Ti5P3 (Pnma), interstitial N; DFT-r2SCAN; N binding energy (one added atom) 0.78 eV; change in cell volume induced by one extra nitrogen atom 11.7 Å³; change in total magnetic moment of the cell on adding one N atom 0.00 μB
Sr3Pt2Ga (Cmcm); DFT-r2SCAN; net magnetic moment μ 0.00 μ_B/atom
Li2BaSnS4 (I-42m), H_i defect; the study of a defect (r2SCAN, against HSE06's band edges); formation energy of the defect with the Fermi level at mid-gap, under growth conditions that favour it 1.68 eV
ReGa2 (Fddd), (131) slab; DFT-r2SCAN; N2 adsorption energy ΔE_ads in the molecular state from r2SCAN -0.83 eV
Y2ScN3 (P-3m1), H_i defect; r2SCAN, against HSE06's band edges; formation energy of interstitial H⁺ with the Fermi level at the valence band maximum -0.16 eV
NbPt3 (Pmmn); DFT-PBEsol; bulk modulus 283 GPa
Hf2AlN MAX phase, (10-12) slab; DFT-PBEsol; specific surface energy 2.10 J m-2
ZrTi3N4 (Cmmm), Vac_N^{0} defect; DFT-r2SCAN; vacancy formation energy of the most electronegative element 2.98 eV; net magnetic moment of the vacancy supercell relative to the pristine supercell 0.00 μB
SmPtGa4 (Cmcm); DFT-r2SCAN; ΔEf -0.73 eV atom⁻¹
ZrCuSiAs (P4/nmm), (102) slab; RPBE; RPBE adsorption energy of H -0.57 eV; adsorption energy of CH3 calculated with the RPBE functional 0.30 eV; RPBE adsorption energy difference ΔE_H − ΔE_CH3 -0.87 eV
Ca3IrZn2 (Pnma); DFT-PBEsol; density 4.96 g/cm^3; energy relative to competing phases 17 meV per atom; electronic density of states at the Fermi level N(EF) 0.59 per eV per atom
A15 Ti3Au, spin-restricted; DFT-r2SCAN; density 8.61 g/cm^3; atomization energy per atom 4.75 eV atom⁻¹; electronic density of states at the Fermi level N(EF) 0.859 per eV per atom